## a-InGaZnO4 model prepared by cooling at 3 K/ps, hydroxyl's H at interstitial H (charge -1; with two electrons trapped on metals)
r2SCAN meta-GGA results
remark: such values missed their lab check, which had only other elements; a learned potential made the glass; some sites may ionize in a larger cell; some sites aren't minima in HSE06; most sites include a lasting rearrangement of the glass; most sites are probably less stable than at charge +1
absolute ²H quadrupole coupling constant C_Q, averaged over the 4 sites where the attached O is coordinated by 1 In and 1 Zn: 0.276 MHz

## gas-phase dissociation CrO2(OH)(OiPr) → CrO2(OiPr) + OH
B2GP-PLYP-D3(BJ)//ωB97X-D3(BJ) results
remark: not checked against measurements; the double hybrid and the other functionals disagree; spin-contaminated
bond dissociation energy D_0: 6.15 eV

## amorphous Ga-Zn oxide (Ga:Zn = 5:1), O atom (bonded to 3 Ga; 3.23 Å from the defect) at an O vacancy (charge +2; the missing O was bonded to 2 Ga and 1 Zn; nearest metals Ga at 1.8 Å, Zn at 2.4 Å, Ga at 2.5 Å, Ga at 3.2 Å and Ga at 3.5 Å)
r2SCAN meta-GGA results
remark: such values missed their lab check; a learned potential made the glass
C_Q(¹⁷O): 4.02 MHz
EFG asymmetry parameter η: 0.15

## a-InGaZnO (In:Ga:Zn = 1:2:1), nearest metal to an H on metal at an O vacancy holding two H (charge +2)
r²SCAN ΔSCF results
remark: not checked against measurements; a learned potential made the glass; without the cell's charged background, about 0.2 eV higher per unit of positive charge; some sites include a lasting rearrangement of the glass
mean Ga 2p core-level binding-energy shift over 4 Ga sites (relative to the Ga mean in the defect-free film): 0.04 eV
ΔEB(Ga 2p) relative to the Ga average in the defect-free film (minimum of 4 Ga sites): -0.20 eV
highest Ga 2p core-level shift among 4 Ga sites, relative to the mean Ga 2p binding energy of the defect-free film: 0.18 eV

## α-alumina, C substituting for O adjacent to Y substituting for Al, charge +3, spin 1/2, about C1 symmetry, nucleus: O with 4 Al at 1.84 to 1.96 Å, 2.52 Å from the atom with the most spin
PBEsol on HSE06 geometries results
isotropic ¹⁷O hyperfine constant A_iso: -12.4 MHz
axial component of the ¹⁷O hyperfine tensor, (A∥ − A_iso)/2: -6.66 MHz
net spin within the atom's Voronoi cell: 0.040 electrons

## monoclinic gallium oxide, Zn substituting for Ga adjacent to H at an interstitial site, charge +1, spin 1/2, on the Ga site with 4 O at a mean 1.84 Å, about C1 symmetry, nucleus: Ga with 4 O at 1.82 to 1.87 Å, 3.25 Å from the atom with the most spin
DD-PBE0 on HSE06 geometries results
nuclear quadrupole coupling constant (NQCC) of gallium-69: 19.9 MHz
net spin within the atom's Voronoi cell: -0.003 electrons

## oxidation of the Si-H bond of Si(SiH3)F2-H by H2O2 in HF-containing aqueous solution, Si(SiH3)F2-H modelling Si, nonconcerted oxidation, 3 additional explicit H₂O, 1 M preformed etchant complex
ωB97M-V/C-PCM//B3LYP-D4 results
remark: this method missed its lab check
Gibbs energy of activation at 25 °C taken as the largest increase from the reactants or any preceding minimum: 92.0 kJ/mol
log10 of the reaction rate per bond in 1/s from the Eyring equation at 25 °C with the preassociated etchant complex at 1 M: -3.3

## one excess Ge atom in amorphous carbon hydrogenated to 36 at.% H, 0 charge state, average over supercells
r2SCAN meta-GGA results
remark: the glass is a bond-switching model; an electronic state is unsure
Bader atomic charge of Ge at the TS of the hop: 0.51 e
total spin magnetic moment at the top of the migration barrier: 0.0 Bohr magnetons
nearest-neighbor distance of Ge at the transition state of migration: 1.86 Å
strain energy of the amorphous host at the migration saddle point: 2.38 eV

## BH3 adsorbed on Mo(321) already carrying 16.2 B adatoms per square nanometre, lateral cell area: 1.11 nm²
optB88-vdW//rev-vdW-DF2 results
remark: the same calculation in rev-vdW-DF2 missed its lab check on clean surfaces; the search may have missed a lower arrangement of the layer
adsorption energy, with more negative values meaning stronger binding: -2.59 eV
ΔE_ads relative to the clean surface (positive = weaker adsorption): 0.05 eV

## α-quartz germanium dioxide, Hf substituting for Ge adjacent to N substituting for O, charge-state-specific ground-state geometry
HSE06 hybrid DFT results
remark: the pair may not be bound; not checked against measurements
Ω_rel at q = 0: 21.0 Å^3

## H-saturated 4H-SiC(000-1), where each top C atom holds one H, etch step (*Si)2CH2 → the surface without it + CH2(g) (CH2 leaving; once the site has reacted with 1 H2), A = 0.98 nm² per surface cell
RPBE//r²SCAN+rVV10 results
remark: r2SCAN+rVV10 missed its lab check on barriers; a spin crossing wasn't calculated; no saddle was found; on the hexagonally stacked one of this polytype's two terraces
reaction barrier: 3.80 eV

## ordered In0.25Al0.75P (P-43m), Ge substituting for P, ordered phase of the alloy
DD-RSH-CAM results
nearest-neighbour Ge–Al distance, charge state +1: 2.47 Å
Δr(Ge) from the lattice site, q = +1: 0.27 Å
nearest-neighbour Ge–Al distance, charge state 0: 2.45 Å
Δr(Ge) from the lattice site, q = 0: 0.11 Å
nearest-neighbour Ge–Al distance, charge state -1: 2.42 Å
Δr(Ge) from the lattice site, q = -1: 0.04 Å